Relaxed structures from a DFT study of Al substituting for Si at the coincidence interface of C54 TiSi2(001) with Ta-terminated WC-type TaN(0001)

They can include metastable forms and reference structures, such as a clean host or a free molecule. Learned potentials proposed many of the starting structures, and made any amorphous part.

A periodic cell (AlN57Si83Ta76Ti42), relaxed in r2SCAN with the first 59 atoms held:
259
Lattice="11.873 4.1324 0 2.3153 12.3972 0 0.4343 0.3208 24.1686" pbc="T T T"
Si 9.677 5.184 0.043
Si 1.862 6.778 0.019
Si 11.534 9.243 0.044
Si 6.886 9.517 0.03
Si 9.254 13.651 0
Si 4.654 2.365 0.056
Si 4.646 5.151 0.074
Si 6.914 6.719 0.055
Si 11.966 6.687 0.053
Ti 7.105 4.066 0.214
Ti 4.449 7.797 0.209
Si 2.211 9.549 0.192
Ti 6.93 12.13 0.25
Si 11.642 14.684 0.176
Ti 2.358 3.856 0.275
Ti 9.185 8.05 0.252
Ti 11.47 12.011 0.262
Ti 2.332 12.211 0.251
Si 2.337 1.17 0.476
Si 9.191 10.695 0.472
N 4.454 2.196 20.539
N 1.575 2.393 20.547
N 8.96 4.377 20.502
N 6.085 4.59 20.497
N 3.201 4.788 20.518
N 10.556 6.762 20.51
N 7.686 6.989 20.485
N 4.837 7.207 20.481
N 1.982 7.398 20.511
N 12.201 9.172 20.499
N 9.325 9.377 20.541
N 6.466 9.595 20.469
N 3.54 9.807 20.475
N 8.063 11.978 20.526
N 5.159 12.203 20.525
N 12.563 14.166 20.527
N 9.671 14.342 20.477
N 14.159 16.542 20.509
N 10.945 11.767 20.552
Ta 7.452 3.585 21.884
Ta 4.952 8.907 21.865
Ta 6.556 11.261 21.943
Ta 8.157 13.649 21.947
Ta 4.6 3.892 22.011
Ta 1.677 4.059 21.974
Ta 11.893 5.793 21.985
Ta 8.993 6.063 21.969
Ta 6.201 6.26 21.992
Ta 3.402 6.442 21.974
Ta 10.73 8.451 21.969
Ta 7.803 8.623 21.984
Ta 2.095 9.028 22.011
Ta 12.369 10.837 21.98
Ta 3.634 11.432 21.972
Ta 11.091 13.462 21.982
Ta 12.641 15.888 22.016
Ta 2.965 1.464 22.104
Ta 9.436 11.041 22.095
Si 5.025 10.939 24.163
Ti 3.36 5.926 2.215
Ti 8.182 5.933 2.208
Si 8.251 3.191 2.302
Si 5.748 4.526 2.287
Si 10.541 4.513 2.311
Si 0.975 4.557 2.292
Si 5.795 7.332 2.285
Si 10.565 7.308 2.267
Si 3.295 8.666 2.296
Ti 5.723 10.058 2.284
Si 12.857 11.482 2.32
Ti 8.132 14.204 2.311
Ti 1.027 1.829 2.397
Si 3.487 3.161 2.386
Si 8.054 8.705 2.359
Ti 10.512 10.035 2.39
Si 3.422 11.461 2.381
Si 8.099 11.48 2.421
Si 5.762 12.794 2.428
Si 10.434 12.803 2.401
Ti 12.867 14.199 2.369
Si 8.122 4.557 4.432
Ti 5.773 5.925 4.441
Ti 10.542 5.932 4.436
Si 3.425 7.297 4.424
Si 8.192 7.3 4.42
Si 5.703 8.65 4.426
Si 1.013 0.406 4.484
Ti 3.419 1.809 4.526
Si 1.073 3.225 4.506
Si 5.838 3.213 4.474
Si 3.362 4.556 4.456
Si 10.48 8.635 4.484
Ti 3.364 10.038 4.461
Ti 8.115 10.053 4.492
Ti 12.885 10.058 4.457
Si 5.765 11.419 4.479
Si 10.515 11.45 4.489
Si 8.079 12.837 4.507
Si 12.837 12.807 4.472
Ti 10.483 14.229 4.478
Si 12.889 15.59 4.481
Ti 6.943 7.985 6.542
Si 6.936 2.496 6.637
Ti 4.587 3.862 6.62
Ti 9.355 3.873 6.606
Si 2.24 5.237 6.632
Si 7 5.243 6.606
Si 11.76 5.29 6.586
Si 4.526 6.58 6.588
Si 9.291 6.572 6.565
Ti 2.195 7.969 6.57
Ti 11.694 7.995 6.633
Si 4.593 9.347 6.566
Si 9.349 9.383 6.586
Si 2.164 10.732 6.583
Si 11.672 10.725 6.578
Si 6.911 10.767 6.589
Ti 4.562 12.134 6.579
Ti 9.316 12.154 6.607
Si 6.975 13.54 6.644
Si 11.711 13.525 6.572
Si 2.17 2.495 6.652
Si 6.919 9.395 8.643
Si 4.584 10.707 8.646
Ti 11.662 12.13 8.646
Si 2.31 1.091 8.716
Si 2.124 6.598 8.737
Si 6.883 6.638 8.681
Ti 9.339 7.964 8.675
Si 2.201 9.345 8.689
Si 9.25 10.728 8.681
Si 11.676 14.846 8.742
Ti 14.038 16.282 8.681
Si 4.584 2.468 8.799
Ti 7.01 3.873 8.846
Si 9.394 5.24 8.784
Si 4.626 5.268 8.753
Si 11.678 6.616 8.799
Ti 4.543 7.983 8.768
Si 11.686 9.426 8.77
Ti 6.954 12.131 8.78
Si 9.387 13.522 8.771
Ti 2.19 3.862 8.864
Si 8.011 8.614 10.592
Si 3.497 11.504 10.593
Ti 1.184 1.796 10.818
Ti 3.328 5.721 10.843
Ti 8.007 5.98 10.801
Ti 10.274 9.932 10.823
Ti 5.763 10.062 10.821
Ti 13.056 14.342 10.818
Al 12.96 11.651 10.881
Si 10.501 12.608 10.872
Ti 8.271 14.392 10.865
Si 3.474 3.078 11.005
Si 8.502 3.118 11.022
Si 5.753 4.637 11.012
Si 10.793 4.64 11.029
Si 10.364 7.184 11.029
Si 5.707 7.447 11.027
Si 5.795 12.696 11.031
Si 3.436 8.612 11.08
Si 12.592 9.003 11.097
Si 8.084 11.588 11.083
Ta 7.821 8.651 13.142
Ta 3.667 11.47 13.139
Ta 2.984 1.502 13.243
Ta 4.584 3.871 13.25
Ta 6.183 6.231 13.243
Ta 11.031 13.494 13.21
Ta 7.376 3.667 13.267
Ta 1.778 4.04 13.281
Ta 11.936 5.799 13.28
Ta 9.113 6.058 13.266
Ta 10.751 8.437 13.268
Ta 4.945 8.87 13.294
Ta 2.026 9.046 13.275
Ta 12.333 10.755 13.279
Ta 9.47 11.073 13.267
Ta 6.54 11.261 13.302
Ta 12.592 15.801 13.256
Ta 3.314 6.515 13.364
Ta 8.149 13.592 13.364
N 1.584 2.395 14.739
N 8.94 4.37 14.727
N 6.066 4.595 14.748
N 10.583 6.777 14.747
N 7.708 6.985 14.691
N 12.236 9.131 14.748
N 9.328 9.376 14.692
N 6.449 9.59 14.714
N 3.549 9.815 14.714
N 10.945 11.772 14.724
N 5.155 12.205 14.71
N 12.543 14.151 14.727
N 9.659 14.379 14.737
N 14.149 16.53 14.699
N 4.466 2.197 14.752
N 3.215 4.812 14.761
N 4.842 7.201 14.755
N 1.922 7.416 14.772
N 8.056 11.952 14.771
Ta 7.827 8.648 16.141
Ta 3.665 11.475 16.145
Ta 2.966 1.464 16.177
Ta 7.465 3.644 16.166
Ta 4.582 3.859 16.183
Ta 1.709 4.07 16.185
Ta 11.959 5.814 16.17
Ta 9.081 6.04 16.161
Ta 6.207 6.261 16.165
Ta 3.324 6.473 16.19
Ta 10.703 8.428 16.171
Ta 4.941 8.869 16.164
Ta 2.054 9.085 16.173
Ta 12.315 10.821 16.181
Ta 9.438 11.033 16.176
Ta 6.552 11.254 16.173
Ta 11.047 13.428 16.166
Ta 8.165 13.644 16.19
Ta 12.656 15.823 16.162
N 4.462 2.19 17.636
N 1.587 2.404 17.634
N 8.966 4.369 17.613
N 6.084 4.586 17.619
N 3.205 4.799 17.634
N 10.581 6.762 17.621
N 7.705 6.984 17.61
N 4.827 7.199 17.616
N 1.942 7.415 17.631
N 12.2 9.152 17.63
N 9.321 9.374 17.619
N 6.445 9.591 17.608
N 3.553 9.813 17.608
N 10.935 11.762 17.628
N 8.057 11.975 17.629
N 5.164 12.201 17.62
N 12.547 14.156 17.62
N 9.669 14.368 17.622
N 14.159 16.546 17.614
Ta 4.942 8.868 19.047
Ta 2.963 1.466 19.099
Ta 7.466 3.64 19.057
Ta 4.583 3.855 19.082
Ta 1.703 4.073 19.085
Ta 11.955 5.817 19.078
Ta 9.081 6.038 19.065
Ta 6.202 6.254 19.06
Ta 3.327 6.465 19.075
Ta 10.698 8.432 19.076
Ta 7.825 8.654 19.059
Ta 2.058 9.083 19.073
Ta 12.32 10.821 19.081
Ta 9.443 11.038 19.096
Ta 6.555 11.26 19.067
Ta 3.668 11.477 19.063
Ta 11.054 13.424 19.075
Ta 8.167 13.642 19.076
Ta 12.661 15.821 19.072

A periodic cell (AlN57Si83Ta76Ti42), relaxed in r2SCAN with the first 59 atoms held:
259
Lattice="11.873 4.1324 0 2.3153 12.3972 0 0.4343 0.3208 24.1686" pbc="T T T"
Si 9.677 5.184 0.043
Si 1.862 6.778 0.019
Si 11.534 9.243 0.044
Si 6.886 9.517 0.03
Si 9.254 13.651 0
Si 4.654 2.365 0.056
Si 4.646 5.151 0.074
Si 6.914 6.719 0.055
Si 11.966 6.687 0.053
Ti 7.105 4.066 0.214
Ti 4.449 7.797 0.209
Si 2.211 9.549 0.192
Ti 6.93 12.13 0.25
Si 11.642 14.684 0.176
Ti 2.358 3.856 0.275
Ti 9.185 8.05 0.252
Ti 11.47 12.011 0.262
Ti 2.332 12.211 0.251
Si 2.337 1.17 0.476
Si 9.191 10.695 0.472
N 4.454 2.196 20.539
N 1.575 2.393 20.547
N 8.96 4.377 20.502
N 6.085 4.59 20.497
N 3.201 4.788 20.518
N 10.556 6.762 20.51
N 7.686 6.989 20.485
N 4.837 7.207 20.481
N 1.982 7.398 20.511
N 12.201 9.172 20.499
N 9.325 9.377 20.541
N 6.466 9.595 20.469
N 3.54 9.807 20.475
N 8.063 11.978 20.526
N 5.159 12.203 20.525
N 12.563 14.166 20.527
N 9.671 14.342 20.477
N 14.159 16.542 20.509
N 10.945 11.767 20.552
Ta 7.452 3.585 21.884
Ta 4.952 8.907 21.865
Ta 6.556 11.261 21.943
Ta 8.157 13.649 21.947
Ta 4.6 3.892 22.011
Ta 1.677 4.059 21.974
Ta 11.893 5.793 21.985
Ta 8.993 6.063 21.969
Ta 6.201 6.26 21.992
Ta 3.402 6.442 21.974
Ta 10.73 8.451 21.969
Ta 7.803 8.623 21.984
Ta 2.095 9.028 22.011
Ta 12.369 10.837 21.98
Ta 3.634 11.432 21.972
Ta 11.091 13.462 21.982
Ta 12.641 15.888 22.016
Ta 2.965 1.464 22.104
Ta 9.436 11.041 22.095
Si 5.025 10.939 24.163
Ti 3.357 5.922 2.216
Ti 8.179 5.928 2.207
Si 8.246 3.185 2.303
Si 5.745 4.522 2.287
Si 10.538 4.508 2.307
Si 0.971 4.554 2.294
Si 5.792 7.327 2.286
Si 10.562 7.305 2.266
Si 3.29 8.659 2.294
Ti 5.719 10.053 2.285
Si 12.854 11.475 2.322
Ti 8.127 14.2 2.311
Ti 1.023 1.826 2.395
Si 3.482 3.157 2.386
Si 8.051 8.701 2.359
Ti 10.508 10.031 2.392
Si 3.418 11.456 2.377
Si 8.096 11.475 2.422
Si 5.759 12.79 2.427
Si 10.429 12.798 2.404
Ti 12.862 14.191 2.367
Si 8.111 4.551 4.427
Ti 5.763 5.919 4.443
Ti 10.531 5.927 4.429
Si 3.417 7.291 4.427
Si 8.181 7.297 4.418
Si 5.693 8.644 4.426
Si 1.006 0.4 4.477
Ti 3.41 1.804 4.524
Si 1.061 3.22 4.505
Si 5.829 3.207 4.478
Si 3.352 4.551 4.458
Si 10.471 8.63 4.488
Ti 3.361 10.031 4.452
Ti 8.107 10.05 4.493
Ti 12.875 10.054 4.465
Si 5.757 11.415 4.479
Si 10.508 11.445 4.495
Si 8.072 12.833 4.508
Si 12.833 12.802 4.476
Ti 10.478 14.222 4.483
Si 12.88 15.585 4.469
Ti 6.932 7.979 6.542
Si 6.926 2.486 6.64
Ti 4.577 3.854 6.626
Ti 9.342 3.857 6.592
Si 2.229 5.222 6.632
Si 6.988 5.232 6.605
Si 11.744 5.289 6.569
Si 4.513 6.573 6.593
Si 9.282 6.564 6.56
Ti 2.182 7.951 6.579
Ti 11.683 7.987 6.638
Si 4.584 9.348 6.567
Si 9.34 9.38 6.589
Si 2.151 10.717 6.552
Si 11.655 10.724 6.595
Si 6.901 10.761 6.591
Ti 4.547 12.127 6.578
Ti 9.302 12.147 6.609
Si 6.963 13.53 6.642
Si 11.697 13.507 6.586
Si 2.158 2.488 6.652
Si 6.902 9.392 8.644
Ti 14.054 16.258 8.614
Si 2.308 1.087 8.711
Si 6.866 6.626 8.67
Ti 9.326 7.959 8.674
Si 2.234 9.375 8.657
Si 4.555 10.712 8.663
Si 9.242 10.727 8.686
Ti 11.686 12.122 8.697
Si 11.685 14.856 8.748
Si 4.584 2.453 8.799
Ti 6.994 3.865 8.849
Si 9.363 5.224 8.753
Si 4.615 5.264 8.77
Si 2.113 6.587 8.756
Si 11.655 6.579 8.816
Ti 4.535 7.979 8.765
Si 11.673 9.413 8.765
Ti 6.942 12.123 8.782
Si 9.382 13.513 8.773
Ti 2.177 3.854 8.864
Si 8.005 8.626 10.59
Si 3.404 11.528 10.606
Ti 1.215 1.815 10.826
Ti 7.978 5.993 10.796
Ti 10.285 9.941 10.824
Ti 5.742 10.058 10.824
Ti 13.006 14.219 10.805
Ti 3.261 5.712 10.855
Si 12.902 11.572 10.865
Si 10.479 12.617 10.892
Ti 8.286 14.413 10.865
Si 3.495 3.071 11.007
Si 8.56 3.16 11.048
Si 5.723 4.653 11.014
Al 10.721 4.672 10.958
Si 10.325 7.209 11.045
Si 5.693 7.448 11.035
Si 5.765 12.674 11.04
Si 3.401 8.529 11.067
Si 12.547 8.835 11.067
Si 8.07 11.591 11.085
Ta 7.823 8.653 13.14
Ta 3.66 11.481 13.139
Ta 2.986 1.506 13.247
Ta 6.191 6.232 13.25
Ta 12.352 10.768 13.233
Ta 11.024 13.492 13.226
Ta 7.381 3.668 13.271
Ta 4.587 3.871 13.258
Ta 1.786 4.054 13.282
Ta 11.944 5.815 13.287
Ta 9.121 6.058 13.26
Ta 10.752 8.454 13.276
Ta 4.941 8.871 13.291
Ta 2.027 9.035 13.262
Ta 9.472 11.075 13.264
Ta 6.536 11.259 13.301
Ta 12.603 15.782 13.271
Ta 3.339 6.511 13.371
Ta 8.148 13.593 13.36
N 1.592 2.402 14.742
N 8.943 4.369 14.726
N 10.584 6.784 14.746
N 7.711 6.988 14.692
N 12.242 9.14 14.742
N 9.329 9.38 14.693
N 6.448 9.589 14.712
N 3.546 9.815 14.71
N 10.949 11.772 14.717
N 5.156 12.208 14.711
N 12.546 14.146 14.73
N 9.659 14.38 14.738
N 14.152 16.533 14.701
N 4.469 2.199 14.754
N 6.071 4.596 14.752
N 3.222 4.814 14.767
N 4.85 7.204 14.763
N 1.928 7.412 14.764
N 8.056 11.954 14.768
Ta 7.829 8.649 16.141
Ta 3.666 11.476 16.144
Ta 2.968 1.466 16.179
Ta 7.468 3.645 16.168
Ta 4.586 3.86 16.187
Ta 1.712 4.073 16.185
Ta 11.961 5.817 16.169
Ta 9.084 6.042 16.16
Ta 6.211 6.263 16.168
Ta 3.328 6.474 16.192
Ta 10.706 8.431 16.171
Ta 4.943 8.871 16.163
Ta 2.056 9.084 16.17
Ta 12.319 10.822 16.174
Ta 9.44 11.034 16.174
Ta 6.553 11.255 16.172
Ta 11.049 13.427 16.168
Ta 8.167 13.645 16.19
Ta 12.658 15.824 16.163
N 4.464 2.19 17.637
N 1.588 2.405 17.635
N 8.968 4.37 17.613
N 6.087 4.587 17.621
N 3.207 4.8 17.635
N 10.582 6.763 17.62
N 7.707 6.986 17.61
N 4.829 7.2 17.617
N 1.943 7.415 17.628
N 12.202 9.154 17.627
N 9.323 9.375 17.619
N 6.446 9.592 17.608
N 3.554 9.814 17.607
N 10.937 11.762 17.626
N 8.058 11.976 17.629
N 5.165 12.202 17.621
N 12.55 14.156 17.62
N 9.67 14.368 17.623
N 14.16 16.547 17.615
Ta 4.943 8.869 19.047
Ta 2.964 1.466 19.099
Ta 7.468 3.64 19.058
Ta 4.584 3.855 19.083
Ta 1.704 4.074 19.085
Ta 11.956 5.818 19.078
Ta 9.082 6.038 19.065
Ta 6.203 6.254 19.061
Ta 3.328 6.466 19.076
Ta 10.699 8.433 19.076
Ta 7.826 8.655 19.059
Ta 2.059 9.083 19.072
Ta 12.321 10.821 19.08
Ta 9.444 11.038 19.095
Ta 6.556 11.26 19.067
Ta 3.669 11.478 19.063
Ta 11.055 13.424 19.075
Ta 8.168 13.642 19.077
Ta 12.662 15.821 19.073

A periodic cell (AlN57Si83Ta76Ti42), relaxed in r2SCAN with the first 59 atoms held:
259
Lattice="11.873 4.1324 0 2.3153 12.3972 0 0.4343 0.3208 24.1686" pbc="T T T"
Si 9.677 5.184 0.043
Si 1.862 6.778 0.019
Si 11.534 9.243 0.044
Si 6.886 9.517 0.03
Si 9.254 13.651 0
Si 4.654 2.365 0.056
Si 4.646 5.151 0.074
Si 6.914 6.719 0.055
Si 11.966 6.687 0.053
Ti 7.105 4.066 0.214
Ti 4.449 7.797 0.209
Si 2.211 9.549 0.192
Ti 6.93 12.13 0.25
Si 11.642 14.684 0.176
Ti 2.358 3.856 0.275
Ti 9.185 8.05 0.252
Ti 11.47 12.011 0.262
Ti 2.332 12.211 0.251
Si 2.337 1.17 0.476
Si 9.191 10.695 0.472
N 4.454 2.196 20.539
N 1.575 2.393 20.547
N 8.96 4.377 20.502
N 6.085 4.59 20.497
N 3.201 4.788 20.518
N 10.556 6.762 20.51
N 7.686 6.989 20.485
N 4.837 7.207 20.481
N 1.982 7.398 20.511
N 12.201 9.172 20.499
N 9.325 9.377 20.541
N 6.466 9.595 20.469
N 3.54 9.807 20.475
N 8.063 11.978 20.526
N 5.159 12.203 20.525
N 12.563 14.166 20.527
N 9.671 14.342 20.477
N 14.159 16.542 20.509
N 10.945 11.767 20.552
Ta 7.452 3.585 21.884
Ta 4.952 8.907 21.865
Ta 6.556 11.261 21.943
Ta 8.157 13.649 21.947
Ta 4.6 3.892 22.011
Ta 1.677 4.059 21.974
Ta 11.893 5.793 21.985
Ta 8.993 6.063 21.969
Ta 6.201 6.26 21.992
Ta 3.402 6.442 21.974
Ta 10.73 8.451 21.969
Ta 7.803 8.623 21.984
Ta 2.095 9.028 22.011
Ta 12.369 10.837 21.98
Ta 3.634 11.432 21.972
Ta 11.091 13.462 21.982
Ta 12.641 15.888 22.016
Ta 2.965 1.464 22.104
Ta 9.436 11.041 22.095
Si 5.025 10.939 24.163
Ti 3.355 5.926 2.217
Ti 8.178 5.931 2.209
Si 8.246 3.189 2.304
Si 5.744 4.525 2.288
Si 10.537 4.511 2.31
Si 0.971 4.555 2.289
Si 5.791 7.329 2.287
Si 10.561 7.305 2.268
Si 3.289 8.663 2.297
Ti 5.718 10.055 2.284
Si 12.853 11.48 2.32
Ti 8.127 14.203 2.309
Ti 1.023 1.826 2.395
Si 3.482 3.159 2.385
Si 8.049 8.702 2.359
Ti 10.508 10.032 2.39
Si 3.417 11.457 2.381
Si 8.094 11.476 2.42
Si 5.759 12.791 2.427
Si 10.43 12.802 2.4
Ti 12.862 14.196 2.369
Si 8.108 4.554 4.435
Ti 5.759 5.923 4.446
Ti 10.528 5.928 4.436
Si 3.413 7.296 4.43
Si 8.18 7.299 4.423
Si 5.691 8.648 4.427
Si 1.001 0.404 4.481
Ti 3.405 1.807 4.522
Si 1.058 3.222 4.503
Si 5.823 3.211 4.474
Si 3.347 4.554 4.455
Si 10.462 8.634 4.487
Ti 3.354 10.038 4.46
Ti 8.104 10.053 4.492
Ti 12.872 10.055 4.455
Si 5.753 11.416 4.479
Si 10.505 11.449 4.485
Si 8.066 12.836 4.501
Si 12.828 12.805 4.473
Ti 10.47 14.227 4.477
Si 12.872 15.588 4.478
Ti 6.929 7.982 6.546
Si 2.156 2.492 6.647
Si 6.921 2.493 6.64
Ti 4.57 3.862 6.619
Ti 9.341 3.868 6.609
Si 2.224 5.232 6.628
Si 6.987 5.239 6.613
Si 11.745 5.283 6.582
Si 4.509 6.576 6.597
Si 9.276 6.565 6.569
Ti 2.174 7.962 6.583
Ti 11.679 7.989 6.63
Si 4.58 9.348 6.566
Si 9.333 9.388 6.594
Si 2.148 10.735 6.576
Si 11.65 10.722 6.576
Si 6.898 10.766 6.591
Ti 4.548 12.132 6.577
Ti 9.296 12.147 6.594
Si 6.959 13.536 6.635
Si 11.689 13.523 6.569
Si 6.903 9.396 8.642
Ti 11.703 12.129 8.64
Si 2.285 1.085 8.712
Si 6.86 6.632 8.686
Ti 9.323 7.962 8.679
Si 2.23 9.384 8.669
Si 4.567 10.707 8.65
Si 9.279 10.772 8.703
Si 9.364 13.527 8.747
Ti 14.023 16.279 8.678
Si 4.559 2.468 8.778
Si 9.368 5.226 8.798
Si 4.605 5.265 8.774
Si 2.104 6.6 8.755
Si 11.656 6.606 8.788
Ti 4.531 7.981 8.765
Si 11.669 9.418 8.755
Ti 6.94 12.131 8.783
Si 11.666 14.839 8.756
Ti 2.165 3.862 8.856
Ti 6.987 3.87 8.857
Si 7.984 8.613 10.589
Si 3.469 11.504 10.601
Ti 1.161 1.783 10.811
Ti 7.991 5.973 10.807
Ti 10.257 9.879 10.829
Ti 5.741 10.057 10.822
Ti 13.041 14.279 10.813
Ti 3.235 5.724 10.854
Si 12.847 11.617 10.855
Al 10.402 12.592 10.878
Ti 8.178 14.393 10.851
Si 3.442 3.085 11.002
Si 5.719 4.65 11.012
Si 10.752 4.613 11.023
Si 10.348 7.155 11.033
Si 5.687 7.439 11.036
Si 5.771 12.692 11.022
Si 3.393 8.525 11.066
Si 12.541 8.831 11.06
Si 8.047 11.525 11.1
Si 10.758 15.3 11.063
Ta 7.823 8.651 13.142
Ta 3.671 11.473 13.141
Ta 2.992 1.502 13.239
Ta 4.588 3.865 13.25
Ta 12.344 10.771 13.223
Ta 7.383 3.674 13.273
Ta 1.785 4.048 13.273
Ta 11.937 5.799 13.277
Ta 9.114 6.054 13.269
Ta 6.191 6.231 13.251
Ta 10.752 8.438 13.268
Ta 4.943 8.867 13.292
Ta 2.03 9.04 13.263
Ta 9.471 11.063 13.277
Ta 6.538 11.259 13.304
Ta 11.049 13.495 13.264
Ta 12.597 15.801 13.258
Ta 3.34 6.511 13.372
Ta 8.165 13.588 13.357
N 4.471 2.195 14.75
N 1.588 2.397 14.733
N 8.944 4.37 14.73
N 10.587 6.777 14.748
N 7.712 6.985 14.694
N 12.24 9.138 14.733
N 9.332 9.371 14.696
N 6.45 9.588 14.714
N 3.548 9.814 14.711
N 10.952 11.769 14.725
N 5.157 12.206 14.712
N 12.553 14.15 14.737
N 9.666 14.383 14.745
N 14.151 16.532 14.698
N 6.069 4.595 14.753
N 3.22 4.811 14.761
N 4.851 7.203 14.763
N 1.927 7.411 14.759
N 8.058 11.952 14.77
Ta 7.83 8.647 16.143
Ta 3.667 11.475 16.145
Ta 2.968 1.464 16.175
Ta 7.467 3.644 16.171
Ta 4.585 3.857 16.184
Ta 1.711 4.07 16.179
Ta 11.963 5.815 16.169
Ta 9.085 6.041 16.163
Ta 6.211 6.261 16.169
Ta 3.327 6.472 16.19
Ta 10.707 8.428 16.169
Ta 4.944 8.87 16.164
Ta 2.058 9.083 16.171
Ta 12.32 10.819 16.172
Ta 9.442 11.032 16.177
Ta 6.555 11.254 16.173
Ta 11.051 13.426 16.174
Ta 8.168 13.644 16.189
Ta 12.66 15.824 16.164
N 4.464 2.189 17.636
N 1.589 2.405 17.633
N 8.968 4.369 17.615
N 6.086 4.586 17.621
N 3.206 4.798 17.633
N 10.583 6.762 17.62
N 7.707 6.985 17.612
N 4.828 7.199 17.617
N 1.943 7.414 17.627
N 12.203 9.153 17.626
N 9.324 9.373 17.62
N 6.447 9.591 17.609
N 3.555 9.813 17.608
N 10.939 11.76 17.628
N 8.058 11.975 17.63
N 5.166 12.202 17.62
N 12.551 14.156 17.622
N 9.67 14.368 17.625
N 14.161 16.546 17.615
Ta 4.943 8.868 19.047
Ta 2.964 1.466 19.098
Ta 7.468 3.639 19.058
Ta 4.584 3.855 19.082
Ta 1.704 4.074 19.083
Ta 11.956 5.818 19.078
Ta 9.083 6.038 19.066
Ta 6.203 6.253 19.061
Ta 3.328 6.465 19.075
Ta 10.7 8.432 19.075
Ta 7.827 8.654 19.059
Ta 2.06 9.082 19.073
Ta 12.322 10.82 19.079
Ta 9.444 11.038 19.096
Ta 6.556 11.26 19.067
Ta 3.669 11.477 19.063
Ta 11.055 13.424 19.077
Ta 8.168 13.642 19.077
Ta 12.663 15.821 19.073
